Computed values

Mg4ScZr (Pmmm, #47) by r2SCAN → unscreened intraband plasma energy 3.58 eV, lowest bare plasma energy over all polarisations 2.65 eV, energy of the lowest plasmon mode 12.82 eV, −ε′/ε″ (633 nm) 0.77, solar absorptance at zero transmittance 35 %, luminous transmittance T_lum for a 10 nm thin film 34 %
AuMg2Sc (Cmcm, #63) by r2SCAN → average Bader volume of Sc 14.9 Å³, average Bader volume of Mg 9.7 Å³, average Bader volume of Au 45.1 Å³